Computed values

AlInSr (space group Pnma, no. 62) was studied in r2SCAN, where its E_form equals -0.44 eV atom⁻¹.

Within r2SCAN, UWB4 (space group Cmmm) is found to have a site magnetic moment (max.) of 1.58 μB, a net magnetization of 0.00 T, a magnitude of the spin polarization at the Fermi level of 0.0 % and a magnetic energy difference ΔE = E_other − EFM (lowest-energy other order) of -25 meV per magnetic atom.

NiSc (space group Pm-3m, no. 221) was studied in PBE, where its magnetization M equals 0.00 μ_B/atom.

Within HSE06, Zr3Y2O9 (space group P-1, no. 2) is found to have a theoretical Eg (direct) of 5.44 eV.

Within r2SCAN, W2BeO7 (space group Pnn2, no. 34) is found to have a volume of 12.9 A^3/atom.

Zn3PdPrCa (space group R3m, no. 160) was studied in a learned potential, Reuss's bound at 300 K, on a structure that the potential relaxed and DFT didn't, where its MLFF Reuss bound on the bulk modulus at room temperature equals 65.4 GPa.

ordered TeI0.5Cl0.5 (space group R3m, no. 160) was studied in vdW-DF-cx, where its magnetization M equals 0.00 μ_B/atom.

Zr2Li3NaN4 (space group P3m1, no. 156) was studied in r2SCAN, where its high-frequency relative permittivity equals 6.93, its minimum optical phonon frequency at q = 0 equals 73 cm⁻¹, its ω_max(Γ) with LO–TO splitting equals 690 cm⁻¹, its lowest IR-active phonon frequency equals 73 cm⁻¹ and its static birefringence Δn(0) equals 3.23.

zirconium silicon telluride (ZrSiTe) (space group P4/nmm, no. 129) was studied in r2SCAN, where its theoretical density equals 5.87 g/cm3, its signed distance to the hull of all other phases (positive above) equals -37 meV atom⁻¹, its crystal binding energy relative to isolated atoms equals 5.11 eV atom⁻¹ and its total density of states (TDOS) at EF equals 0.23 per eV per atom. In the lab, it shows a density of 6.309 g/cm³ (tetragonal, X-ray density from lattice parameters).

Within r2SCAN, Ta2V3Ga (space group P63/mmc) is found to have a theoretical density of 10.86 g/cm3, a signed distance to the hull of all other phases (positive above) of 21 meV atom⁻¹, a crystal binding energy relative to isolated atoms of 5.66 eV atom⁻¹ and a total density of states (TDOS) at EF of 1.12 per eV per atom.

MgLuLiN2 (space group P3m1, no. 156) was studied in r2SCAN, where its theoretical band gap Eg equals 1.87 eV.

Within r2SCAN, MgPd2Al2 (space group P-3m1) is found to have an E_form of -0.71 eV atom⁻¹.

VCu2NaS4 (space group P-42m, no. 111) was studied in HSE06, where its theoretical band gap Eg equals 1.96 eV.

Within r2SCAN, lead(II) bromide (PbBr2) (space group P2_1/m, no. 11) is found to have a theoretical density of 5.95 g/cm3, a signed distance to the hull of all other phases (positive above) of -378 meV atom⁻¹ and a crystal binding energy relative to isolated atoms of 2.89 eV atom⁻¹. In experiments on PbBr2 (Pnma), the density is 6.676 g/cm³ (273 K) and the cohesive energy is 2.42 eV per atom (heats of formation).

NiLuCa (space group Pmmn, no. 59) was studied in r2SCAN, where its theoretical density equals 5.80 g/cm3, its signed distance to the hull of all other phases (positive above) equals 30 meV atom⁻¹, its crystal binding energy relative to isolated atoms equals 3.96 eV atom⁻¹ and its total density of states (TDOS) at EF equals 0.71 per eV per atom.

RbSc(SO4)2 (space group C2/m) was studied in r²SCAN+rVV10 (remark: without LO-TO splitting), where its maximum zone-center phonon frequency (no LO-TO splitting) equals 1285 cm⁻¹.

Zr3KC2O2 (space group R-3m, no. 166) (wavelength: 633, thickness: 10) was studied in PBEsol, where its lowest plasma energy ħω_p over all polarisations equals 0.38 eV, its spectral width of the transparent region above the lowest plasmon frequency equals 0.06 eV, its optical reflectance for 633 nm light equals 40 %, its plasmonic figure of merit −ε′/ε″ at 633 nm equals 0.01, its CIELAB L* equals 57 and its a* equals 17.

Within r2SCAN, SnBa2BrF5 (space group P4mm, no. 99) is found to have a r2SCAN electronic dielectric constant of 3.01.

SnCd3Li2Sb4 (space group P4/mmm, no. 123) was studied in r2SCAN, where its theoretical density equals 6.49 g/cm3, its signed distance to the hull of all other phases (positive above) equals 298 meV atom⁻¹, its crystal binding energy relative to isolated atoms equals 2.01 eV atom⁻¹ and its total density of states (TDOS) at EF equals 0.40 per eV per atom.

Bi3Pt2Ba3 (space group Cm, no. 8) was studied in r2SCAN, where its volume equals 35.1 A^3/atom.

Within r²SCAN+rVV10, sodium tellurite (Na2TeO3) (space group P2_1/c, no. 14) is found to have an effective hole mass mh* along the direction of largest mass of 7.00 m_e, a splitting between the top two valence bands at the VBM of 0.20 eV, a minimum energy separation to the next conduction band for states near the CBM of 0.14 eV, a minimum splitting between the top two valence bands near the VBM of 0.00 eV, an energy separation between the CBM and the opposite-spin conduction band edge of 0.00 eV and an energy separation between the VBM and the opposite-spin valence band edge of 0.00 eV.

Within r²SCAN+rVV10, RbAg3TeSe (space group C2/m) is found to have an effective mass of electrons of 0.21 m_e.

Within a calculation of effective masses (r²SCAN on HSE06's structure, without spin-orbit coupling), CdMg2As2 (space group P-3m1, no. 164) is found to have a ⟨mh*⟩ of 0.42 m_e, an electron density-of-states effective mass of 0.74 m_e, a m*e along the lightest axis of 0.17 m_e, a maximum directional electron effective mass of 0.23 m_e, a CB to CB+1 separation ΔE at the CBM k-point of 1.86 eV and a hole density-of-states effective mass of 1.88 m_e.

cesium dibromoiodide (CsIBr2) (space group R-3m, no. 166) was studied in r2SCAN, where its r2SCAN electronic dielectric constant equals 3.73.

NaBe2(BO3)F2 (space group Cc) (gap: HSE06, wavelength: 589, thickness: 500) was studied in r²SCAN+rVV10 with independent particles and HSE06's gap, where absorption reaches 1 per μm, where its photon energy at which the absorption coefficient reaches 1 μm⁻¹ equals 7.70 eV.

Within r²SCAN+rVV10, RbMo2SbO8 (space group Cc) is found to have a highest value of the Brillouin figure n⁷p²/(ρv) of 4534.2 10⁻⁹ m² s/kg, a pressure derivative of the average refractive index (dn/dP) of 56.01 10⁻³ per GPa, a highest photoelastic stress coefficient of 22 per TPa and a max. AOFM for longitudinal acoustic waves of 183.8 10⁻¹⁵ s³/kg.

AlLaSi (space group I4_1md, no. 109) was studied in r2SCAN, where its theoretical band gap Eg equals 0.00 eV.

Within r2SCAN, W4Sr7O19 (space group C2/c, no. 15) is found to have a volume of 13.3 A^3/atom.

Ge7SiAs8Se8 (space group Fdd2, no. 43) was studied in r²SCAN+rVV10, where its magnetization M equals 0.00 μ_B/atom.

HfSrP2 (space group R-3m, no. 166) was studied in r2SCAN, where its volume equals 22.7 A^3/atom.

Within HSE06, CdGeO3 ilmenite (space group R-3) is found to have a theoretical band gap Eg of 3.19 eV.

ZnMnNaGe2 (space group P4/nmm, no. 129) was studied in r2SCAN, where its theoretical density equals 5.07 g/cm3, its signed distance to the hull of all other phases (positive above) equals 61 meV atom⁻¹, its crystal binding energy relative to isolated atoms equals 2.81 eV atom⁻¹ and its total density of states (TDOS) at EF equals 0.34 per eV per atom.